First-principles data

RuMgSi4 in #69, neutral antisite silicon on the ruthenium sublattice, 24-atom cell
functional: DFT-PBEsol
remark: doubtful: it relaxed to a cell whose proportions differ from the given one's by over 8%
density of states within about 0.4 eV of the Fermi energy: 0.344 states/eV per atom

Cu5NiPt2 in #47
functional: mBEEF
density of states within about 0.4 eV of the Fermi energy: 0.793 states/eV per atom